First-principles data

CaV₄O₄(PO₄)₄ (P1̄) by r²SCAN+U -> principal EFG component V_zz at the Ca site -4.89 ×10²¹ V/m², EFG asymmetry parameter η at the Ca site 0.72, abs(C_Q) for Ca 4.82 MHz, max. NQR freq. (Ca) 0.976 MHz
TiVH4 (P4/mmm) by DFT (r2SCAN) -> interband contribution to ε_2 at 3 eV 10, interband contribution to ε_2 at 5 eV 4.4
CoCN2 (P63/mmc) by DFT (r2SCAN) -> magnetization M 0.00 Bohr magnetons per atom
ZrO2 (Pnma) by DFT (r2SCAN) -> electron m* (∥ b) 0.69 mₑ, electron effective mass m_e* along the a direction 5.2 mₑ, electron effective mass along c 8.8 mₑ
bismuth niobium oxide (BiNbO₄) (C2/c) by hybrid DFT (HSE06) -> theoretical band gap 3.71 eV [experiment: BiNbO4 (phase not stated): band gap 3.5 eV]
La-Ni-Sn compound La₂NiSn₂ (C2/m) by DFT (r2SCAN) -> interband contribution to ε_2 at 3 eV 12, interband contribution to ε_2 at 5 eV 7.7
In-Sn-Bi compound In₇Sn₄Bi (C2/m) by DFT (r2SCAN) -> E_f 0.04 eV per atom
spinel AgIn₅S₈ by r²SCAN shifted to the HSE06 gap -> long-wavelength refractive index 2.59, high-frequency dielectric constant 6.70, RI at 589 nm 2.80, direct-transition absorption onset at α = 1 × 10⁴ cm⁻¹ 2.27 eV, theoretical offset of the absorption onset above the band gap 1.32 eV, direct-transition absorption onset at α = 10 × 10⁴ cm⁻¹ 3.05 eV
Ag₂ZnSbS₄ (I4̄) by DFT (r2SCAN) -> silver 4d density of states at the Fermi energy per eV per silver atom 0.078, zinc 3d density of states at the Fermi energy per eV per zinc atom 0.014, antimony 5s density of states at the Fermi energy per eV per antimony atom 0.47, antimony 5p density of states at the Fermi energy per eV per antimony atom 0.008, sulfur 3p density of states at the Fermi energy per eV per sulfur atom 0.41
magnesium titanium nitride (MgTi₃N₄) (Cmmm) by DFT (r2SCAN) -> ⟨ε_2^inter⟩ (800–2500 nm) 5.5
rubidium cadmium tin selenide (Rb₂CdSnSe₄) (I4̄2m) by r²SCAN+rVV10 shifted to the HSE06 gap -> theoretical offset of the absorption onset above the band gap 0.03 eV, direct-transition absorption onset at α = 10 × 10⁴ cm⁻¹ 3.23 eV, 589 nm absorption coefficient due to k-conserving transitions 0.00 per μm, ideal PCE at 0.5 μm absorber thickness (direct transitions only) 7.9 %
aluminum chromium niobium oxide (AlCrNbO₆) (P4₂nm) by hybrid DFT (HSE06) -> theoretical direct band gap 1.66 eV
C24H24MnN6O10 (P-1) by r²SCAN+rVV10 -> H–O nearest-neighbor distance 0.98 Å, N–H nearest-neighbor distance 1.02 Å, H–C nearest-neighbor distance 1.08 Å, C–O nearest-neighbor distance 1.23 Å, N–O nearest-neighbor distance 1.24 Å, N–C nearest-neighbor distance 1.34 Å
tantalum gallium germanide (Ta₅Ga₂Ge) (I4/mcm) by DFT (r2SCAN) -> 5d-projected electron count per Ta site in the occupied bands 4.0, occupied Ta 5d band center relative to the Fermi level -2.11 eV, 4s-projected electron count per Ga site in the occupied bands 1.0, occupied Ga 4s band center relative to the Fermi level -7.38 eV, 4p-projected electron count per Ga site in the occupied bands 2.4, occupied Ga 4p band center relative to the Fermi level -3.25 eV
Mg-Pt-Zn compound MgPt₂Zn (I4/mmm) by DFT (r2SCAN) -> bare Drude plasma energy 7.29 eV, lowest of the three principal unscreened plasma energies 6.62 eV, lowest plasmon frequency 16.11 eV, −Re(ε)/Im(ε) at a wavelength of 633 nm 0.43, solar absorptivity of the opaque material 34 %, luminous transmittance T_lum for a 10 nm thin film 29 %
zirconium antimonide (Zr₅Sb) (Cmmm) by DFT (r2SCAN) -> interband contribution to ε_2 at 3 eV 15, interband contribution to ε_2 at 5 eV 9.2
Np2N (P-3m1) by DFT (r2SCAN) -> shortest Np–Np distance 2.43 Å, Np–N nearest-neighbor distance 2.44 Å
cesium sodium manganese oxide (CsNa₂MnO₄) (I4̄2m) by r²SCAN+U -> energy offset ΔE to the next same-spin valence band 0.30 eV
Ca2Cu3As4 (Ibam) by DFT (r2SCAN) -> density of states at the Fermi energy 0.21 per eV per atom
NiCuZn (Imm2) by DFT (r2SCAN) -> E_f -0.11 eV per atom
HoInTe2 (R-3m) by r²SCAN+rVV10 -> reflectivity at 450 nm 48 %, reflectivity at 550 nm 39 %, reflectivity at 633 nm 36 %, reflectivity at 650 nm 36 %
SrSbAsO6 (P312) by hybrid DFT (HSE06) -> theoretical band gap 5.05 eV
neodymium neptunium oxide (NdNpO₄) (R3̄m) by DFT (r2SCAN) -> M_tot (excl. 4f) 2 μB per formula unit, magnetization μ₀M without 4f moments 0.29 T
Cu-Ag-Au compound Cu₅AgAu₂ (Pbam) by DFT (r2SCAN) -> product of resistivity and electron mean free path along the least favourable axis 10.3 ×10⁻¹⁶ Ω m²